Calculated properties

Compound	Space group	System	Functional	Volume per atom [A^3/atom]
CdS2O7	P21/c, monoclinic	-	r²SCAN	15.2
HoTiTa3C5	R3m, rhombohedral	nonmagnetic calculation	GGA-PBE	11.7